DFT results

HSE06 hybrid DFT run on orthorhombic Zr2TiHfO8 in Imm2, no. 44 finished: density = 6.168 g/cm^3, mean nearest-neighbor separation = 2.011 Å, unit-cell parameter a = 6.754 Å, unit-cell edge length b = 6.757 Å, cell parameter along the c axis = 6.333 Å, ⟨d⟩ from the Hf site to its 6 NNs = 2.073 Å
r2SCAN meta-GGA run on BaCdPt2Al in I-4m2 finished: density = 9.839 g/cm^3, mean nearest-neighbor separation = 2.823 Å, unit-cell parameter a = 4.406 Å, cell parameter along the c axis = 11.59 Å, ⟨d⟩ from the Al site to its 8 NNs = 2.897 Å